DFT results

Compound, Case, Method, "Average anion displacement during polarization switching, measured against the cations [Å]", Effective anion charge averaged over the switching path [e]
wurtzite-type GaN with indium substituted on 25% of the cation sites, "fully relaxed, one Ga₃₆In₁₂N₄₈ SQS, uniform switching through the layered hexagonal (P6_3/mmc) structure", r2SCAN+rVV10, 1.297, -2.97